Calculated properties

According to HSE06, Cu2Sb [P4/nmm] (remark: not checked against measurements) has a product ρλ of resistivity and mean free path (constant mean free path, along a) of 10.7 ×10⁻¹⁶ Ω m², a product ρλ of resistivity and mean free path (constant mean free path, along c) of 15.0 ×10⁻¹⁶ Ω m² and a product ρλ of resistivity and mean free path (constant mean free path, averaged over directions) of 11.8 ×10⁻¹⁶ Ω m².
According to r2SCAN, monoclinic Pt2SrAs2 [P21/c, no. 14] (r2SCAN-relaxed structure, b < c < a) has a product ρλ of resistivity and mean free path (constant mean free path, from the conductivity's mean over directions) of 21.4 ×10⁻¹⁶ Ω m².
At the PBEsol level, rhombohedral Zn7Nb6 [R-3m, no. 166] (r2SCAN-optimized geometry) shows a product ρλ of resistivity and mean free path (constant mean free path, along a) of 32.8 ×10⁻¹⁶ Ω m², a product ρλ of resistivity and mean free path (constant mean free path, along c) of 24.0 ×10⁻¹⁶ Ω m² and a product ρλ of resistivity and mean free path (constant mean free path, from the conductivity's mean over directions) of 29.2 ×10⁻¹⁶ Ω m².
At the r2SCAN level, Sc2Au2Sn [P4/mbm] (r2SCAN structure) shows a product ρλ of resistivity and mean free path (constant mean free path, along a) of 42.5 ×10⁻¹⁶ Ω m², a product ρλ of resistivity and mean free path (constant mean free path, along c) of 8.70 ×10⁻¹⁶ Ω m² and a product ρλ of resistivity and mean free path (constant mean free path, from the conductivity's mean over directions) of 18.5 ×10⁻¹⁶ Ω m².
At the r2SCAN level, YMgAl [P-62m] (r2SCAN structure) shows a product ρλ of resistivity and mean free path (constant mean free path, along a) of 100 ×10⁻¹⁶ Ω m², a product ρλ of resistivity and mean free path (constant mean free path, along c) of 40.6 ×10⁻¹⁶ Ω m² and a product ρλ of resistivity and mean free path (constant mean free path, from the conductivity's mean over directions) of 67.3 ×10⁻¹⁶ Ω m².
According to LAK, tetragonal Cu2YSi2 [I4/mmm, no. 139] (r2SCAN-optimized geometry) has a product ρλ of resistivity and mean free path (constant mean free path, along a) of 17.4 ×10⁻¹⁶ Ω m², a product ρλ of resistivity and mean free path (constant mean free path, along c) of 14.9 ×10⁻¹⁶ Ω m² and a product ρλ of resistivity and mean free path (constant mean free path, from the conductivity's mean over directions) of 16.5 ×10⁻¹⁶ Ω m².
According to r2SCAN + SOC, hexagonal Sn3CuZr5 [P63/mcm, no. 193] (r2SCAN-optimized geometry) has a product ρλ of resistivity and mean free path (constant mean free path, along a) of 37.5 ×10⁻¹⁶ Ω m², a product ρλ of resistivity and mean free path (constant mean free path, along c) of 11.1 ×10⁻¹⁶ Ω m² and a product ρλ of resistivity and mean free path (constant mean free path, from the conductivity's mean over directions) of 20.9 ×10⁻¹⁶ Ω m².
At the LAK level, rhombohedral La2CCl [R-3m, no. 166] (r2SCAN-optimized geometry) shows a product ρλ of resistivity and mean free path (constant mean free path, along a) of 15.8 ×10⁻¹⁶ Ω m², a product ρλ of resistivity and mean free path (constant mean free path, along c) of 80.6 ×10⁻¹⁶ Ω m² and a product ρλ of resistivity and mean free path (constant mean free path, from the conductivity's mean over directions) of 21.6 ×10⁻¹⁶ Ω m².
At the HSE06 level, tetragonal Ga6Y [P4/nbm, no. 125] (r2SCAN-optimized geometry) shows a product ρλ of resistivity and mean free path (constant mean free path, along a) of 20.7 ×10⁻¹⁶ Ω m², a product ρλ of resistivity and mean free path (constant mean free path, along c) of 55.4 ×10⁻¹⁶ Ω m² and a product ρλ of resistivity and mean free path (constant mean free path, from the conductivity's mean over directions) of 26.1 ×10⁻¹⁶ Ω m².
At the r2SCAN level, hexagonal Pt3Nb5O [P63/mcm, no. 193] (r2SCAN-optimized geometry) shows a product ρλ of resistivity and mean free path (constant mean free path, along a) of 26.7 ×10⁻¹⁶ Ω m², a product ρλ of resistivity and mean free path (constant mean free path, along c) of 11.7 ×10⁻¹⁶ Ω m² and a product ρλ of resistivity and mean free path (constant mean free path, from the conductivity's mean over directions) of 18.7 ×10⁻¹⁶ Ω m².
At the r2SCAN + SOC level, MgAg2Cd [Fm-3m] (r2SCAN structure) shows a product ρλ of resistivity and mean free path (constant mean free path) of 9.40 ×10⁻¹⁶ Ω m².
At the LAK level, L12 Pd3La [Pm-3m, no. 221] (r2SCAN-optimized geometry) shows a product ρλ of resistivity and mean free path (constant mean free path) of 18.9 ×10⁻¹⁶ Ω m².
At the HSE06 level, Mo2BC [Cmcm] (r2SCAN structure, axes c < a < b) (remark: the lattice has imaginary phonons at 295 K in one or more functionals) shows a product ρλ of resistivity and mean free path (constant mean free path, along a) of 8.70 ×10⁻¹⁶ Ω m², a product ρλ of resistivity and mean free path (constant mean free path, along b) of 25.6 ×10⁻¹⁶ Ω m², a product ρλ of resistivity and mean free path (constant mean free path, along c) of 9.23 ×10⁻¹⁶ Ω m² and a product ρλ of resistivity and mean free path (constant mean free path, from the conductivity's mean over directions) of 11.4 ×10⁻¹⁶ Ω m².
According to LAK, cubic Cu5Lu (r2SCAN-optimized geometry) has a product ρλ of resistivity and mean free path (constant mean free path) of 13.3 ×10⁻¹⁶ Ω m².
According to r2SCAN + SOC, orthorhombic CoLuC2 [Amm2, no. 38] (r2SCAN-relaxed structure, a < b < c) has a product ρλ of resistivity and mean free path (constant mean free path, along a) of 13.9 ×10⁻¹⁶ Ω m², a product ρλ of resistivity and mean free path (constant mean free path, along b) of 32.8 ×10⁻¹⁶ Ω m², a product ρλ of resistivity and mean free path (constant mean free path, along c) of 27.3 ×10⁻¹⁶ Ω m² and a product ρλ of resistivity and mean free path (constant mean free path, from the conductivity's mean over directions) of 21.6 ×10⁻¹⁶ Ω m².
At the HSE06 level, rhombohedral Rh3Y2Ge [R-3m, no. 166] (r2SCAN-optimized geometry) shows a product ρλ of resistivity and mean free path (constant mean free path, along a) of 20.8 ×10⁻¹⁶ Ω m², a product ρλ of resistivity and mean free path (constant mean free path, along c) of 8.26 ×10⁻¹⁶ Ω m² and a product ρλ of resistivity and mean free path (constant mean free path, from the conductivity's mean over directions) of 13.8 ×10⁻¹⁶ Ω m².
According to r2SCAN + SOC, tetragonal In3Co [P42/mnm, no. 136] (r2SCAN-optimized geometry) has a product ρλ of resistivity and mean free path (constant mean free path, along a) of 45.6 ×10⁻¹⁶ Ω m², a product ρλ of resistivity and mean free path (constant mean free path, along c) of 37.0 ×10⁻¹⁶ Ω m² and a product ρλ of resistivity and mean free path (constant mean free path, from the conductivity's mean over directions) of 42.3 ×10⁻¹⁶ Ω m².
At the HSE06 level, Hf2Ni [I4/mcm] (r2SCAN structure) shows a product ρλ of resistivity and mean free path (constant mean free path, along a) of 39.7 ×10⁻¹⁶ Ω m², a product ρλ of resistivity and mean free path (constant mean free path, along c) of 24.2 ×10⁻¹⁶ Ω m² and a product ρλ of resistivity and mean free path (constant mean free path, from the conductivity's mean over directions) of 32.7 ×10⁻¹⁶ Ω m².
At the PBEsol level, Nb2CS MAX phase [P63/mmc, no. 194] (r2SCAN-optimized geometry) shows a product ρλ of resistivity and mean free path (constant mean free path, along a) of 8.94 ×10⁻¹⁶ Ω m², a product ρλ of resistivity and mean free path (constant mean free path, along c) of 26.9 ×10⁻¹⁶ Ω m² and a product ρλ of resistivity and mean free path (constant mean free path, from the conductivity's mean over directions) of 11.5 ×10⁻¹⁶ Ω m².
At the PBEsol level, L12 LuAl3 (remark: not checked against measurements) shows a product ρλ of resistivity and mean free path (constant mean free path) of 12.6 ×10⁻¹⁶ Ω m².
At the r2SCAN + SOC level, C14 Ir2Mg (r2SCAN-optimized geometry) shows a product ρλ of resistivity and mean free path (constant mean free path, along a) of 15.4 ×10⁻¹⁶ Ω m², a product ρλ of resistivity and mean free path (constant mean free path, along c) of 11.4 ×10⁻¹⁶ Ω m² and a product ρλ of resistivity and mean free path (constant mean free path, from the conductivity's mean over directions) of 13.8 ×10⁻¹⁶ Ω m².
At the r2SCAN level, monoclinic ReGe2 [C2/m, no. 12] (r2SCAN-relaxed structure, b < c < a) shows a product ρλ of resistivity and mean free path (constant mean free path, from the conductivity's mean over directions) of 37.2 ×10⁻¹⁶ Ω m².
At the r2SCAN level, hexagonal BiPd [P63/mmc, no. 194] (remark: not checked against measurements) shows a product ρλ of resistivity and mean free path (constant mean free path, along a) of 9.87 ×10⁻¹⁶ Ω m², a product ρλ of resistivity and mean free path (constant mean free path, along c) of 11.9 ×10⁻¹⁶ Ω m² and a product ρλ of resistivity and mean free path (constant mean free path, averaged over directions) of 10.5 ×10⁻¹⁶ Ω m².
At the LAK level, AlB2-type HfB2 [P6/mmm, no. 191] (r2SCAN-optimized geometry) shows a product ρλ of resistivity and mean free path (constant mean free path, along a) of 20.6 ×10⁻¹⁶ Ω m², a product ρλ of resistivity and mean free path (constant mean free path, along c) of 22.4 ×10⁻¹⁶ Ω m² and a product ρλ of resistivity and mean free path (constant mean free path, from the conductivity's mean over directions) of 21.2 ×10⁻¹⁶ Ω m².
At the r2SCAN level, Pd13Ga5 [C2/m] (r2SCAN structure, axes b < c < a) shows a product ρλ of resistivity and mean free path (constant mean free path, from the conductivity's mean over directions) of 21.8 ×10⁻¹⁶ Ω m².
According to r2SCAN + SOC, monoclinic NiW2P3 [C2/m, no. 12] (r2SCAN-relaxed structure, b < c < a) has a product ρλ of resistivity and mean free path (constant mean free path, from the conductivity's mean over directions) of 23.3 ×10⁻¹⁶ Ω m².
At the r2SCAN level, BaPd4B [Pnma] (r2SCAN structure, axes b < a < c) shows a product ρλ of resistivity and mean free path (constant mean free path, along a) of 18.8 ×10⁻¹⁶ Ω m², a product ρλ of resistivity and mean free path (constant mean free path, along b) of 34.5 ×10⁻¹⁶ Ω m², a product ρλ of resistivity and mean free path (constant mean free path, along c) of 61.0 ×10⁻¹⁶ Ω m² and a product ρλ of resistivity and mean free path (constant mean free path, from the conductivity's mean over directions) of 30.4 ×10⁻¹⁶ Ω m².
According to r2SCAN, C14 Laves phase Au2K (r2SCAN-optimized geometry) has a product ρλ of resistivity and mean free path (constant mean free path, along a) of 20.0 ×10⁻¹⁶ Ω m², a product ρλ of resistivity and mean free path (constant mean free path, along c) of 20.9 ×10⁻¹⁶ Ω m² and a product ρλ of resistivity and mean free path (constant mean free path, from the conductivity's mean over directions) of 20.3 ×10⁻¹⁶ Ω m².
At the PBEsol level, hexagonal GaAuHf [P-6m2, no. 187] (r2SCAN-optimized geometry) shows a product ρλ of resistivity and mean free path (constant mean free path, along a) of 34.7 ×10⁻¹⁶ Ω m², a product ρλ of resistivity and mean free path (constant mean free path, along c) of 31.2 ×10⁻¹⁶ Ω m² and a product ρλ of resistivity and mean free path (constant mean free path, from the conductivity's mean over directions) of 33.4 ×10⁻¹⁶ Ω m².
At the LAK level, Heusler InPd2Y (r2SCAN-optimized geometry) (remark: the lattice has imaginary phonons at 295 K in one or more functionals) shows a product ρλ of resistivity and mean free path (constant mean free path) of 10.5 ×10⁻¹⁶ Ω m².
At the HSE06 level, monoclinic Al9Co2 [P21/c, no. 14] (r2SCAN-relaxed structure, a < b < c) shows a product ρλ of resistivity and mean free path (constant mean free path, from the conductivity's mean over directions) of 27.4 ×10⁻¹⁶ Ω m².
According to PBEsol, CuAu-type IrNb (r2SCAN-optimized geometry) (remark: the lattice has imaginary phonons at 295 K in one or more functionals) has a product ρλ of resistivity and mean free path (constant mean free path, along a) of 5.67 ×10⁻¹⁶ Ω m², a product ρλ of resistivity and mean free path (constant mean free path, along c) of 6.18 ×10⁻¹⁶ Ω m² and a product ρλ of resistivity and mean free path (constant mean free path, from the conductivity's mean over directions) of 5.83 ×10⁻¹⁶ Ω m².